Calculated properties

| formula | space group | functional | elastic Debye temperature [K] |
|---|---|---|---|
| Nb₆Cr₅Ni | #71 | PBEsol | 387.3 |